When the gas-phase abstraction SiF4 + SiCl3 → SiF3 + SiCl3F is calculated with ωB97M-V//ωB97X-D3(BJ) (remark: this method missed its lab check on activation energies), the enthalpy of the doublet transition state relative to the separated reactants at 298 K is 125.7 kJ/mol.
We ran PW6B95-D3(BJ)//ωB97X-D3(BJ) on In(CH3)(NH2)2 + NH3 → In(NH2)3 + CH4 (gas-phase protonolysis) (remark: the same calculation in ωB97M-V missed its lab check on activation energies) and found that its activation enthalpy at 298 K relative to the separated reactants on the singlet surface is 105.2 kJ/mol.
When the gas-phase abstraction Rh(EtCp)(cod) + H → Rh(cyclo[CH2CH2CHCHCH2CHCHCH])(EtCp) + H2 (cod: 1,5-cyclooctadiene) is calculated with ωB97M-V//ωB97X-D3(BJ) (remark: this method missed its lab check on activation energies), the enthalpy of the doublet transition state relative to the separated reactants at 298 K is 14.4 kJ/mol.
We ran ωB97M-V//ωB97X-D3(BJ) on MoCl2I2 + HI → MoClI3 + HCl (gas-phase protonolysis) (remark: this method missed its lab check on activation energies; part of the path wasn't followed, so the barrier may be higher) and found that its activation enthalpy ΔH‡ at 298 K for the triplet pathway from isolated reactants is 44.1 kJ/mol.